Crystal & Space group & Case & Functional & Electron affinity [eV] \\
\hline
hexagonal-diamond germanium & P6$_3$/mmc & (0001) face, H-terminated 13.2 Å slab & GGA-PBE & 3.98 \\